We ran r²SCAN on an In atom (neighbours O at 2.07, 2.07, 2.11, 2.28, 2.39 and 2.48 Å; nearest metal Zn at 3.10 Å) in low-density amorphous InGaZnO4 (5.53 g/cm³) (pristine structure from quench run 8) (remark: not checked against measurements; a learned potential made the glass) and found that its initial-state In 1s core-level binding energy shift relative to the In average in the defect-free film is -0.14 eV.

When an In atom (bonded to 6 O; 2.77 Å from the defect) at interstitial H (charge -1; as a hydroxyl; nearest metals In at 2.6 Å, Zn at 2.7 Å, In at 2.7 Å, In at 2.7 Å and In at 2.8 Å) in amorphous phase of In-Ga-Zn-O with 2:1:2 cation stoichiometry is calculated with r²SCAN (remark: not checked against measurements; a learned potential made the glass; it may ionize in a larger cell; metals trap two of the electrons, and in HSE06 such forms are almost never as stable as charge +1; includes a lasting rearrangement of the glass; without the cell's charged background, about 0.2 eV higher per unit of positive charge; with the core hole its sign may differ), the initial-state In 1s core-level binding energy shift relative to the In average in the defect-free film is -0.17 eV and the In 1s binding energy shift without final-state effects, relative to the same atom in the absence of the defect is -0.02 eV.